First-principles data

compound, symmetry, case, theory, result
CoPt₂Ni₅, Cmmm, same cell size and shape as CoFe₂Ni₅, PBEsol+DMFT, maximum long-time d-shell magnetic moment in the paramagnetic phase 0.882 μB; largest instantaneous d-shell magnetic moment 1.627 μB; QP mass enhancement 1.800
NiAg₂Cu₄, R3m, at a pressure of 5 GPa, PBEsol+DMFT, maximum long-time d-shell magnetic moment in the paramagnetic phase 0.277 μB; largest instantaneous d-shell magnetic moment 1.006 μB; QP mass enhancement 1.609
Hf2Ir2Co2InGa, P-4m2, -, PBEsol+DMFT, maximum long-time d-shell magnetic moment in the paramagnetic phase 0.608 μB; largest instantaneous d-shell magnetic moment 1.490 μB; QP mass enhancement 1.858
Ba₂NiF₆, P-3m1, -, PBEsol+DMFT, maximum long-time d-shell magnetic moment in the paramagnetic phase 1.929 μB; largest instantaneous d-shell magnetic moment 1.947 μB
Ti₂S, P6₃/mmc, same cell size and shape as Hf₂S, PBEsol+DMFT, maximum long-time d-shell magnetic moment in the paramagnetic phase 0.210 μB; largest instantaneous d-shell magnetic moment 1.654 μB; QP mass enhancement 1.300
TaCo₄Cu, F-43m, -, PBEsol+DMFT, maximum long-time d-shell magnetic moment in the paramagnetic phase 0.362 μB; largest instantaneous d-shell magnetic moment 1.467 μB; QP mass enhancement 1.603
Hf₃TiRu₂, Amm2, -, PBEsol+DMFT, maximum long-time d-shell magnetic moment in the paramagnetic phase 0.137 μB; largest instantaneous d-shell magnetic moment 1.591 μB; QP mass enhancement 1.072
Ni3InSnS2, R-3m, +0.75% biaxial strain in the (0001) plane, PBEsol+DMFT, maximum long-time d-shell magnetic moment in the paramagnetic phase 0.053 μB; largest instantaneous d-shell magnetic moment 0.983 μB; QP mass enhancement 1.222